Computed values

At the PBEsol level, a neutral polonium self-interstitial (Poᵢ) in NiAs-type nickel polonide (supercell of 32 atoms) shows a density of states within about 0.4 eV of the Fermi level of 0.644 states/eV per atom.

At the rev-vdW-DF2 level, the (110) surface of Cs2S (Pnma) (13.5 Å film) shows an ionization potential of 2.83 eV.

According to PBEsol+DMFT, Te substituting for P in TiPt5P (P4/mmm) (1 in 4) has a largest lasting moment of a d shell in the paramagnet of 0.241 μB and a largest instantaneous moment of a d shell of 1.570 μB.

At the PBEsol+DMFT level, Re₆Fe₆AlGa₃ (Fmm2, No. 42) shows a largest lasting moment of a d shell in the paramagnet of 2.209 μB and a largest instantaneous moment of a d shell of 2.546 μB.